First-principles data

4H-silicon carbide, F_i-Cl_C, 4H polytype, charge +1, spin 1/2, on the hexagonal site of C, about C1 symmetry, nucleus: Si with 4 C at 1.88 to 1.90 Å and 1 Si at 2.63 Å, 2.63 Å from the atom with the most spin by HSE06 (remark: rough, as it's sensitive to the k-mesh; the isotropic part lacks core polarization) → Fermi-contact hyperfine coupling a for silicon-29 -35.0 MHz, anisotropic ²⁹Si hyperfine constant b (A∥ = a + 2b) -1.32 MHz
diamond cubic silicon, Ni_i-Ga_Si, charge 0, spin 1/2, about Cs symmetry, nucleus: Si with 4 Si at 2.34 to 2.36 Å, 4.51 Å from the atom with the most spin, mean of 2 alike by PBEsol on HSE06 geometries (remark: the isotropic part lacks core polarization) → Fermi-contact hyperfine coupling a for silicon-29 -9.99 MHz, anisotropic ²⁹Si hyperfine constant b (A∥ = a + 2b) -2.92 MHz
beta-silicon nitride, point defect Cd_Si, charge 0, spin 1, about Cs symmetry, nucleus: Si with 4 N at 1.72 to 1.73 Å, 1.73 Å from the atom with the most spin by PBEsol on HSE06 geometries (remark: the isotropic part lacks core polarization) → Fermi-contact hyperfine coupling a for silicon-29 10.1 MHz, anisotropic ²⁹Si hyperfine constant b (A∥ = a + 2b) -0.15 MHz
zinc-blende Si0.5Ge0.5 [F-43m, cubic], point defect Pd_Si, an ordered alloy, charge -1, spin 1/2, about C1 symmetry, nucleus: Si with 4 Ge at 2.39 to 2.41 Å, 3.91 Å from the atom with the most spin by r2SCAN on HSE06 geometries (remark: not the lowest state that a search found; the ground state is unsure; sensitive to the k-mesh; rough, as it's sensitive to the k-mesh; the isotropic part lacks core polarization) → Fermi-contact hyperfine coupling a for silicon-29 -28.9 MHz, anisotropic ²⁹Si hyperfine constant b (A∥ = a + 2b) -3.16 MHz